crystal & case & theory & remark & E$_b$ (>0 bound) vs. interstitial H at 8.6 Å in Si$_{0.25}$Ge$_{0.75}$, E$_F$ = E$_{VBM}$(Si$_{0.25}$Ge$_{0.75}$) [eV] & hydrogen binding energy (> 0 if bound) relative to the interstitial 8.6 Å within Si$_{0.25}$Ge$_{0.75}$, E$_F$ at mid-gap of Si$_{0.25}$Ge$_{0.75}$ [eV] & binding energy (positive if bound) relative to interstitial H 8.6 Å into the Si$_{0.25}$Ge$_{0.75}$, Fermi level at the CBM of Si$_{0.25}$Ge$_{0.75}$ [eV] \\
\hline
O-vacancy–H complex near the interface of SiO$_2$ on Si$_{0.25}$Ge$_{0.75}$(001) at its own relaxed lattice constant & a-SiO$_2$ side of interface 1, d = 0.0 Å & DFT-r2SCAN & one site in one model; not checked against measurements & 0.45 & 0.59 & 0.59 \\